We ran r2SCAN with HSE06's shift on amorphous Ta₂O₅–Nb₂O₅ (76 mol% Ta₂O₅, 24 mol% Nb₂O₅) (remark: a learned potential made the glass) and found that its calculated optical band gap (Tauc) is 4.299 eV and its RI at 633 nm is 2.126. When amorphous Ti59Nb28Si13 oxide is calculated with r2SCAN with HSE06's shift (remark: a learned potential made the glass), the calculated optical band gap (Tauc) is 4.120 eV and the RI at 633 nm is 2.204. When amorphous Ge54Ti46 oxide is calculated with r2SCAN with HSE06's shift (remark: a learned potential made the glass), the calculated optical band gap (Tauc) is 4.299 eV and the RI at 633 nm is 1.941. When amorphous Si94Al6 oxide is calculated with r2SCAN with HSE06's shift (remark: a learned potential made the glass), the calculated optical band gap (Tauc) is 7.573 eV and the RI at 633 nm is 1.469. When amorphous Bi60Te40 oxide is calculated with r2SCAN with HSE06's shift (remark: a learned potential made the glass), the calculated optical band gap (Tauc) is 3.421 eV and the RI at 633 nm is 2.317. We ran r2SCAN with HSE06's shift on amorphous Al₂O₃–GeO₂–SiO₂ (58.7 mol% Al₂O₃, 22.2 mol% GeO₂, 19 mol% SiO₂) (remark: a learned potential made the glass) and found that its calculated optical band gap (Tauc) is 4.952 eV and its RI at 633 nm is 1.684. When amorphous HfO₂–Al₂O₃–SiO₂ (82.9 mol% HfO₂, 10.5 mol% Al₂O₃, 6.6 mol% SiO₂) is calculated with r2SCAN with HSE06's shift (remark: a learned potential made the glass), the calculated optical band gap (Tauc) is 5.533 eV and the RI at 633 nm is 1.997. When amorphous Ge34Sb34Te32 is calculated with r2SCAN with HSE06's shift (remark: a learned potential made the glass; this method failed a lab check: Tauc gap, between like materials), the calculated optical band gap (Tauc) is 0.310 eV. When amorphous HfO₂–ZrO₂–TiO₂–Al₂O₃ (54.4 mol% HfO₂, 27.7 mol% ZrO₂, 15.4 mol% TiO₂, 2.6 mol% Al₂O₃) is calculated with r2SCAN with HSE06's shift (remark: a learned potential made the glass), the calculated optical band gap (Tauc) is 4.507 eV and the RI at 633 nm is 2.155. We ran r2SCAN with HSE06's shift on amorphous ZrO₂–La₂O₃–Al₂O₃ (70.1 mol% ZrO₂, 16.9 mol% La₂O₃, 13 mol% Al₂O₃) (remark: a learned potential made the glass) and found that its calculated optical band gap (Tauc) is 5.365 eV and its RI at 633 nm is 2.061. We ran r2SCAN with HSE06's shift on amorphous Zr₀.₄₉Sc₀.₃₂Hf₀.₁₉O₁.₆N₀.₁₆ (remark: a learned potential made the glass) and found that its calculated optical band gap (Tauc) is 4.126 eV and its RI at 633 nm is 2.221. When amorphous Si₀.₉₁B₀.₀₉O₀.₄₇N₀.₉₉ is calculated with r2SCAN with HSE06's shift (remark: a learned potential made the glass), the calculated optical band gap (Tauc) is 4.885 eV and the RI at 633 nm is 1.880. We ran r2SCAN with HSE06's shift on amorphous B₂O₃–Al₂O₃ (64 mol% B₂O₃, 36 mol% Al₂O₃) (remark: a learned potential made the glass) and found that its calculated optical band gap (Tauc) is 6.841 eV and its RI at 633 nm is 1.531. When amorphous Ta₂O₅–SiO₂ (65.3 mol% Ta₂O₅, 34.7 mol% SiO₂) is calculated with r2SCAN with HSE06's shift (remark: a learned potential made the glass), the calculated optical band gap (Tauc) is 4.769 eV and the RI at 633 nm is 1.974. When amorphous Hf₀.₆₁Al₀.₂₆Zr₀.₁₃O₀.₉N₀.₆₅ is calculated with r2SCAN with HSE06's shift (remark: a learned potential made the glass), the calculated optical band gap (Tauc) is 3.496 eV and the RI at 633 nm is 2.325. When amorphous B₀.₄₂Si₀.₄Al₀.₁₈O₀.₇₁N₀.₆₆ is calculated with r2SCAN with HSE06's shift (remark: a learned potential made the glass), the calculated optical band gap (Tauc) is 4.995 eV and the RI at 633 nm is 1.744. When amorphous Ge₂₇Te₁₅Se₂₈S₃₀ (at.%) is calculated with r2SCAN with HSE06's shift (remark: a learned potential made the glass; this method failed a lab check: Tauc gap, between like materials), the calculated optical band gap (Tauc) is 1.652 eV. We ran r2SCAN with HSE06's shift on amorphous La₀.₈₁Al₀.₁₄Hf₀.₀₅O₁.₄₁N₀.₀₇ (remark: a learned potential made the glass) and found that its calculated optical band gap (Tauc) is 3.853 eV and its RI at 633 nm is 2.071. When amorphous Si₀.₈₄Zr₀.₁₆O₁.₂₄N₀.₅₁ is calculated with r2SCAN with HSE06's shift (remark: a learned potential made the glass), the calculated optical band gap (Tauc) is 3.994 eV and the RI at 633 nm is 1.767. We ran r2SCAN with HSE06's shift on amorphous B₂O₃–GeO₂ (39.9 mol% B₂O₃, 60.1 mol% GeO₂) (remark: a learned potential made the glass) and found that its calculated optical band gap (Tauc) is 5.738 eV and its RI at 633 nm is 1.549. When amorphous Si₀.₆₁Sr₀.₃₉O₁.₂₉N₀.₂₁ is calculated with r2SCAN with HSE06's shift (remark: a learned potential made the glass), the calculated optical band gap (Tauc) is 5.341 eV and the RI at 633 nm is 1.678. When amorphous SiO₂–Al₂O₃–GeO₂–ZnO (54.7 mol% SiO₂, 11.7 mol% Al₂O₃, 16.8 mol% GeO₂, 16.8 mol% ZnO) is calculated with r2SCAN with HSE06's shift (remark: a learned potential made the glass), the calculated optical band gap (Tauc) is 5.120 eV and the RI at 633 nm is 1.528. We ran r2SCAN with HSE06's shift on amorphous Si₀.₈₇Al₀.₀₇Ca₀.₀₆O₀.₃₃N₁.₀₅ (remark: a learned potential made the glass) and found that its calculated optical band gap (Tauc) is 4.738 eV and its RI at 633 nm is 1.923. We ran r2SCAN with HSE06's shift on amorphous Si₀.₇₂Al₀.₂₈O₀.₉₉N₀.₅₈ (remark: a learned potential made the glass) and found that its calculated optical band gap (Tauc) is 5.369 eV and its RI at 633 nm is 1.735. When amorphous As₂₉S₇₁ (at.%) is calculated with r2SCAN with HSE06's shift (remark: a learned potential made the glass; this method failed a lab check: Tauc gap, between like materials), the calculated optical band gap (Tauc) is 2.203 eV. We ran r2SCAN with HSE06's shift on amorphous Al₂O₃–SiO₂ (44.9 mol% Al₂O₃, 55.1 mol% SiO₂) (remark: a learned potential made the glass) and found that its calculated optical band gap (Tauc) is 6.158 eV and its RI at 633 nm is 1.584. We ran r2SCAN with HSE06's shift on amorphous Ta₂O₅–MgO–HfO₂ (37 mol% Ta₂O₅, 50.7 mol% MgO, 12.3 mol% HfO₂) (remark: a learned potential made the glass) and found that its calculated optical band gap (Tauc) is 4.803 eV and its RI at 633 nm is 2.010. We ran r2SCAN with HSE06's shift on amorphous HfO₂–La₂O₃–TiO₂ (69 mol% HfO₂, 14.9 mol% La₂O₃, 16.1 mol% TiO₂) (remark: a learned potential made the glass) and found that its calculated optical band gap (Tauc) is 4.451 eV and its RI at 633 nm is 2.118. We ran r2SCAN with HSE06's shift on amorphous Sb38Te34Se28 (remark: a learned potential made the glass; this method failed a lab check: Tauc gap, between like materials) and found that its calculated optical band gap (Tauc) is 0.971 eV. When amorphous ZrO₂–Al₂O₃–TiO₂ (76.2 mol% ZrO₂, 10.5 mol% Al₂O₃, 13.3 mol% TiO₂) is calculated with r2SCAN with HSE06's shift (remark: a learned potential made the glass), the calculated optical band gap (Tauc) is 4.433 eV and the RI at 633 nm is 2.137. We ran r2SCAN with HSE06's shift on amorphous Ge₄₂Se₂₅S₃₃ (at.%) (remark: a learned potential made the glass; this method failed a lab check: Tauc gap, between like materials) and found that its calculated optical band gap (Tauc) is 1.466 eV. When amorphous Ga₅As₂₄Se₇₁ (at.%) is calculated with r2SCAN with HSE06's shift (remark: a learned potential made the glass; this method failed a lab check: Tauc gap, between like materials), the calculated optical band gap (Tauc) is 1.508 eV.